## tetragonal SrNi2SnSb (space group P4/nmm)
r2SCAN results
mass per unit volume: 7.23 g/cm^3

## orthorhombic palladium tetrafluoride (space group Cmce)
r²SCAN+rVV10 results
worst-axis ρ0λ: 237 ×10⁻¹⁶ Ω m²

## AgZn3Al4 (space group C2/m)
r2SCAN results
volume-specific absorption cross-section σ_abs/V of a small sphere in H₂O (400–700 nm): 4.3 μm²/μm³
volume-specific absorption cross-section σ_abs/V of a small sphere in H₂O (700–1350 nm): 1.3 μm²/μm³

## monoclinic Pt5In2S6 (space group P21/c)
r2SCAN results
first-neighbor distance r(Pt–S): 2.30 Å
first-neighbor distance r(Pt–In): 2.96 Å